Computed values

* C replacing Si near the interface between nitrided SiO₂ and the 4H-SiC(112̄0) substrate, site bonded to 3 C + 1 N, 4H-SiC region, 2.3 Å from interface 1: TASK (remark: one site in one model; shallow levels aren't counted) stable charge state at the VBM of 4H-SiC 0.00 e, stable charge state for E_F at the 4H-SiC conduction band minimum -1 e